Compound & Space group & System & Method & Harmonic mean of the directional hole effective masses [m0] & E_strain [meV atom⁻¹] & Mean biaxial stress (tension positive) [GPa] \\
\hline
Hf2ZrS5Se & No. 156 & +0.75% equibiaxial strain in (0001) & r2SCAN+D3(BJ) & 0.342 & 1.247 & 1.251 \\